{"compound": "Ba2MgO3 (barium magnesium oxide)", "space_group": "Immm", "method": "hybrid DFT (HSE06)", "theoretical band gap Eg [eV]": 2.81}
{"compound": "Tl23CuMg4Cl32", "space_group": "Cmmm", "method": "HSEsol", "theoretical band gap Eg [eV]": 2.90}
{"compound": "Pt4Ag intermetallic", "space_group": "R-3m", "method": "DFT (r2SCAN)", "mass density [g/cm³]": 18.94, "decomposition energy (negative if stable) [meV atom⁻¹]": 24, "cohesive energy [eV per atom]": 5.13, "Fermi-level density of states [per eV per atom]": 1.24}
{"compound": "BaY2O4", "space_group": "Pnma", "method": "hybrid DFT (HSE06)", "V/N [Å³ per atom]": 15.5}
{"compound": "Bi2AsSe2", "space_group": "C2/m", "method": "r2SCAN+D4", "energy per unit area required to peel a layer from the bulk [meV/Å^2]": 33.4}
{"compound": "In24Al7SbN32", "space_group": "P1", "method": "r2SCANh", "V/N [Å³ per atom]": 14.2}
{"compound": "YAl3C3 (yttrium aluminum carbide)", "space_group": "P63/mmc", "method": "DFT (r2SCAN)", "E_f [eV per atom]": -0.43}
{"compound": "Th7Os3 intermetallic", "space_group": "P63mc", "method": "DFT (r2SCAN)", "shear modulus [GPa]": 27, "E [GPa]": 73}